Calculated properties

HfZrO4 (HZO) (Pc, #7), (La_Zr–Y_Zr) defect complex, polar orthorhombic phase, Hf and Zr in alternate (001) planes, charge -1, spin 1/2, about C1 symmetry, nucleus: O with 1 Hf at 2.06 Å, 1 O at 2.12 Å, 1 Y at 2.23 Å and 1 La at 2.29 Å, with the most spin
functional: PBEsol on HSE06 geometries
remark: this charge is never the stable one
isotropic ¹⁷O hyperfine coupling a: -37.2 MHz
axial ¹⁷O hyperfine coupling b (A∥ = a + 2b): -71.6 MHz
quadrupole coupling eQVzz/h of ¹⁷O: -7.32 MHz
net spin on the atom (in its Voronoi cell): 0.452 electrons

(01-12) surface of α-AlF3 at its hexacoordinate site, reaction AlCl3* → Al vacancy + AlCl3(g) at a top Al atom (originally bonded to 6 F), 1.92 nm² cell
functional: RPBE//r2SCAN+rVV10
remark: not checked against measurements; a state may be metastable
desorption energy of the etch product: 1.31 eV

Mo3Si (trimolybdenum silicide) (Pm-3n, #223), vacancy-mediated migration of zinc, on Mo's site, paired with a vacancy of Mo
functional: r²SCAN
Bader charge of Zn (at the transition state): -0.11 e
magnetic moment of Zn (at the transition state): 0 μB
relaxation volume (at the transition state): -4.0 Å³
shortest Zn-Mo distance (at the transition state): 2.48 Å
shortest Zn-Si distance (at the transition state): 2.49 Å

the reaction SiN(C(CH3)(NCH3))(CH3)* → Me-amd* + Si* on Ni/Si-terminated NiSi(010) (axes b < a < c), Me-amd: N,N'-dimethylacetamidinate
functional: harmonic transition-state theory on rev-vdW-DF2
remark: this method missed its lab check on barriers
log10 of the forward rate constant in s⁻¹ (200 °C): 8.2
log10 of the forward rate constant in s⁻¹ (300 °C): 9.0
log10 of the forward rate constant in s⁻¹ (400 °C): 9.5
log10 of the backward rate constant in s⁻¹ (300 °C, per site at unit coverages): 5.0

bare Ir(111), band of the antisymmetric C-H stretch of CH2 bonded to C and Zn (mixed with the antisymmetric C-H stretch of CH3 bonded to C; one mode per cell) at the reacting site before the step ZnEt* → Zn* + Et* (earlier: ZnEt2 dissociates at its bond to Et), 1.0 nm² cell
functional: rev-vdW-DF2
remark: such values missed their lab check in r2SCAN+rVV10
harmonic wavenumber: 2999 cm-1

α-cristobalite SiO2(101) with a single-silanol density of 4.9 nm⁻², band of the Ge-O stretch of OH bonded to Ge (mixed with the torsion of OH bonded to Ge; one mode per cell) at the reacting site after the step Ge-O-H* + HfCl4 → Ge-O-HfCl3* + HCl (earlier: GeCl4 binds at O-H and loses Cl as HCl, then H2O replaces the grafted group's Cl with OH, releasing HCl (three times)), 1.6 nm² cell
functional: r2SCAN+rVV10
remark: not checked against measurements; the product may have lower forms; less sure, as it couples to atoms that were held
infrared intensity (per cell, field normal to the surface): 6.8 km/mol

hydroxylated monoclinic HfO2(-111) surface with terminal and bridging OH densities of 2.3 and 2.3 nm⁻², respectively, reaction O-H* + VOCl3 → O-VOCl2* + HCl (first ligand exchange), 1.31 nm² cell
functional: r2SCAN+rVV10
remark: this method missed its lab check on barriers; a lower path may exist; the path ends above the lowest product, and the step's own rise may be far lower; the products lie above the transition state; the saddle covers only part of the step; the saddle may be that of another motion
overall barrier (largest rise from any state to a later one, desorption included): 0.62 eV

the gas-phase ligand exchange TaH2F3 + SiH4 → TaH3F2 + SiH3F
functional: ωB97X-D3(BJ)
reaction entropy at 298 K and 1 bar: 14.9 J/(mol K)
zero-point contribution to the reaction enthalpy: 1.0 kJ/mol

IrTa (Pmma, #51)
functional: RPBE
remark: not checked against measurements; the lattice has imaginary phonons at 295 K in one or more functionals
ballistic conductance per area (across the (111) plane): 0.937 ×10¹⁵ S/m²
ballistic conductance per area (mean over all planes): 0.828 ×10¹⁵ S/m²

hydroxylated (111) surface of bixbyite-type In2O3, bearing 3.4 bridging OH groups per square nanometre, reaction O-H* + Ga(NMe2)3 → O-Ga(NMe2)2* + HNMe2 (first ligand exchange), 1.78 nm² cell
functional: HSE06-D3(BJ)//r2SCAN+rVV10
remark: not checked against measurements; the path is probably at a poor site
reaction energy (from the separated reactants to the separated products): -2.20 eV
reaction energy (from the separated reactants to the adsorbed products, before desorption): -2.01 eV

H interstitial in amorphous In-Si-Zn-O (In:Si:Zn = 3:1:2), 145-atom sample no. 1
functional: HISS
remark: a learned potential made the glass; not checked against measurements
transition level below conduction band (+1/-1, between each charge's most stable site, counting only the hydride at -1): -0.66 eV
transition level below conduction band (+1/-1, between each charge's most stable site): -0.45 eV

cubic Sc2O3 (Ia-3), vanadium (V, which isn't a vacancy) on Sc's site, on the 24d site with 6 O neighbours at a mean 2.12 Å
functional: r2SCAN with HSE06 band edges
remark: such peaks were too low in GaN; this method missed its lab check on levels
emission peak if radiative (electron capture at charge +1): 1.88 eV

GeSe2 in non-crystalline form, one HCl molecule, at one cell's bottleneck, centred 2.19 Å from the nearest atom of the undisturbed glass, closest contact H to Se 2.04 Å
functional: transition-state theory on r2SCAN+rVV10
remark: not checked against measurements; a learned potential made the glass; uncertain by an order of magnitude or more; a real film may be far more permeable
log10 of the permeability in mol/(m s Pa) (that cell's, dilute gas, 200 °C): -18.9
log10 of the permeability in mol/(m s Pa) (that cell's, dilute gas, 400 °C): -17.8

Al(CH3CH(CH2)CH3)3 adsorbed on Al/Sc-terminated Al3Sc(111) precovered with 2.0 (MeCp) per nm², 2.03 nm² cell
functional: RPBE//rev-vdW-DF2
remark: the same calculation in rev-vdW-DF2 missed its lab check on clean surfaces; it binds differently on the clean surface
change in adsorption energy from the clean surface (positive if weaker): 1.27 eV

3C-SiC (F-43m) at a substitutional Zn doping level of 7.6×10²⁰/cm³ (1.56% of C sites), periodic array of neutral dopants, at the undoped r2SCAN lattice, no spin-orbit coupling
functional: r²SCAN
remark: not checked against measurements
share of the conduction band edge on Zn: 1.8 %
spin splitting of the conduction band edge (minority minus majority): 0.017 eV

O vacancy with 2 of its neighboring O swapped for 2 N, near the a-Al2O3/a-InGaZnO4 interface, 0.2 Å into the amorphous InGaZnO4 from interface 1
functional: HSE06
remark: one site in one model; involves a charge at which two N have bonded as N2 or its anion; the defect moves or rebonds away from this site; its depth differs with its charge; this method missed its lab check
isotropic N-14 hyperfine coupling of the atom with the most spin (charge state +5): 11.0 MHz

gaseous La(SH)2, name: bis(sulfanyl)lanthanum
functional: G0W0@ωB97X-D3(BJ)//ωB97X-D3(BJ)
remark: not checked against measurements
binding energy of occupied level 1 (counted from the highest, with levels of like energy grouped): 5.9 eV
binding energy of occupied level 2 (counted from the highest, with levels of like energy grouped): 9.3 eV
binding energy of occupied level 3 (counted from the highest, with levels of like energy grouped): 9.7 eV
binding energy of occupied level 4 (counted from the highest, with levels of like energy grouped): 13.2 eV
binding energy of occupied level 5 (counted from the highest, with levels of like energy grouped): 20.9 eV
binding energy of occupied level 6 (counted from the highest, with levels of like energy grouped): 26.0 eV

a-Ga-Zn-O (cation ratio Ga:Zn = 5:1), Ga atom (neighbours O at 1.94, 1.95, 2.06 and 2.12 Å; H at 1.53 Å; nearest metal Ga at 3.06 Å; 1.53 Å from the defect) at an O vacancy holding two H (charge 0; as two H on metals; the missing O was bonded to 3 Ga; nearest metals Ga at 1.9 Å, Ga at 2.1 Å, Ga at 2.6 Å, Ga at 3.0 Å and Ga at 3.4 Å)
functional: LAK on r2SCAN geometries
remark: such values missed their lab check; a learned potential made the glass
quadrupole coupling C_Q of ⁷¹Ga: -26.3 MHz
field-gradient asymmetry η: 0.82

amorphous Al2O3 capacitor with W(110) electrodes and 6.2 excess O atoms per nm², Al atom (bonded to 5 O at 1.81 to 1.95 Å; bonded to the added O; 3.0 Å into the amorphous Al2O3 from the electrode's outer plane) at interstitial O (1.3 Å outside the electrode's outer plane) in a stack
functional: PBEsol ΔSCF on r2SCAN geometries
remark: atoms' shifts narrowly missed their lab check; one small model of the interface; the stack has a lower, rebuilt form; the frozen core made Al's shifts 12% off in test molecules
core-level Al 2p binding-energy shift (relative to the same atom without the defect): 0.37 eV
initial-state part of the Al 2p shift (relative to the same atom without the defect): -0.13 eV
final-state (screening) part of the Al 2p shift (relative to the same atom without the defect): 0.50 eV

isolated Pt adatom on Al(111) under 1.5% biaxial compressive strain
functional: transition-state theory on RPBE with r2SCAN+rVV10's prefactor
remark: not checked against measurements
rate per path of hopping in the easiest direction (25 °C): 4.5e+10 s⁻¹
rate per path of hopping in the easiest direction (100 °C): 1e+11 s⁻¹

orthorhombic (Pca2_1) Hf0.5Zr0.5O2(001) ferroelectric capacitor with Mo(110) electrodes at zero bias, 8 cation planes thick, ordered alloy, bcc Mo strained to fit the film, abrupt single-domain model, polarization counted from cubic fluorite, with Mo in place of all the outermost cations and 1 O added for each outermost cation at its top interface, polarized toward the top interface
functional: PBEsol on r2SCAN+rVV10 geometries
remark: the same calculation in HSE06 missed its lab check
electron barrier (interface that the polarization points away from): 1.39 eV
electron barrier (interface that the polarization points toward): 2.00 eV
hole barrier (interface that the polarization points away from): 2.67 eV
hole barrier (interface that the polarization points toward): 2.05 eV

am-InGaZnO4, Ga atom (neighbours O at 1.87, 1.88 and 1.90 Å; H at 1.73 Å; nearest metal Ga at 2.91 Å; 1.66 Å from the defect) at an O vacancy holding one H (charge 0; as H on metal; the missing O was bonded to 2 Ga and 1 Zn; nearest metals Ga at 1.7 Å, Ga at 1.8 Å, Zn at 2.0 Å, Zn at 3.8 Å and In at 3.8 Å)
functional: HSE06 on r2SCAN geometries
remark: a learned potential made the glass; it may ionize in a larger cell; this form is never the stable one in HSE06
net s spin on the atom (in its PAW sphere): 0.007 electrons
net p spin on the atom (in its PAW sphere): 0.025 electrons
net d spin on the atom (in its PAW sphere): 0.018 electrons

(111) surface of TiN with a full oxygen overlayer where the next nitrogen layer would lie and hydrogen on every third oxygen atom, O atom (in a molecule with no bond to the surface; bonded to H and C; accepting an H bond from O, donating an H bond to O) of intact adsorbed MeOH, coverage 1.08 per nm²
functional: r2SCAN on r2SCAN+rVV10 geometries
remark: an idealized termination; the hole is probably overscreened in this small cell
Bader charge of O (with the core hole, counting its charge): -0.76 e
adsorbate's gain of Bader electrons with the core hole (which overstates the charge transfer): 0.31

cubic Y2O3 (Ia-3), Cu on Y's site, charge +1, spin 1/2, on the Y site with 6 O at a mean 2.28 Å, about C1 symmetry, nucleus: Y with 6 O at 2.21 to 2.44 Å, 2.33 Å from the atom with the most spin
functional: r2SCAN on HSE06 geometries
net spin on the atom (in its Voronoi cell): -0.008 electrons

dissociation step *CH3N(C)CHCO → *CH3N(C)CH + *CO on the (0001) facet of Co
functional: RPBE//rev-vdW-DF2
activation barrier from the adsorbed reactant: 0.71 eV

3C-silicon carbide (F-43m, #216), point defect Be_Si, 3C polytype, charge 0, spin 1, about C2v symmetry, nucleus: Be with 2 C at 1.78 to 1.79 Å, part of the defect, 2.11 Å from the atom with the most spin
functional: PBEsol on HSE06 geometries
isotropic ⁹Be hyperfine coupling a: 1.08 MHz
axial ⁹Be hyperfine coupling b (A∥ = a + 2b): 0.54 MHz
quadrupole coupling eQVzz/h of ⁹Be: -1.33 MHz
net spin on the atom (in its Voronoi cell): 0.106 electrons

diffusive transport of titanium along the Rh(111)/TiN(111) coincidence interface (TiN terminated by N), matched at 16:13 surface cells, rotated by 13.9°, TiN strained by -0.4% and -0.4%
functional: PBEsol
remark: the same calculation in r2SCAN missed its lab check; an idealized interface
energy of the substitutional Ti above the most stable state of Ti there: 0.00 eV
energy of the pair of substitutional Ti and a vacancy on Rh sites above the most stable state of Ti there: 0.69 eV

SiH3(NMe2) adsorbed on bare Si(111), with adatoms and rest atoms (2×2), coverage 0.65 per nm², intact
functional: rev-vdW-DF2//r2SCAN+rVV10
remark: the same calculation in r2SCAN+rVV10 missed its lab check; at best metastable, as a reacted form is lower in r2SCAN+rVV10
adsorption energy (negative if bound): -1.10 eV

otherwise clean Ge(001)-2×1 having one Ga atom as dimer partner of the first atom, reaction Cl* + H* → HCl(g) (recombinative desorption) at neighbouring atoms of two dimers in one row (Ge-Cl and Ge-H), 2.56 nm² cell
functional: transition-state theory on RPBE//r2SCAN+rVV10
remark: r2SCAN+rVV10 missed its lab check on barriers; the saddle may be that of another motion
log10 of the rate constant of crossing the barrier in s⁻¹ (300 °C): 0.5
log10 of the rate constant of crossing the barrier in s⁻¹ (400 °C): 2.5
log10 of the rate constant of crossing the barrier in s⁻¹ (500 °C): 4.0

splitting of chemisorbed AlClF into adsorbed AlF and a chlorine adatom on Al-terminated NiAl(100)
functional: optB88-vdW//rev-vdW-DF2
remark: this method puts whole depositions too far uphill
reaction energy (each species adsorbed separately): -0.44 eV

bare GaAs(110), N atom (bonded to 2 C and Si) of intact adsorbed SiMe2(NMe2)2, coverage 0.74 per nm²
functional: PBEsol ΔSCF on r2SCAN+rVV10 geometries
remark: its lab check passed, but had no case like this
core-level N 1s binding energy (from the vacuum level of the adsorbate-free surface, calibrated to one measured line): 403.93 eV

monoclinic ZrO2 (P21/c), Zn on Zr's site, net spin 0 μB at charge 0 and 1 μB at charge -1
functional: r²SCAN
remark: one charge is never the lowest (negative U); this method missed its lab check
transition level above valence band (0/-1): 0.79 eV
transition level below conduction band (0/-1): 3.36 eV